compound	space group	case	functional	result
WMoRu3Rh3	Amm2	-	r2SCAN meta-GGA	formation enthalpy -0.20 eV per atom
2H-S2Ta	-	ε_biax = -3% in the (0001) plane	HSEsol	calculated band gap 0.00 eV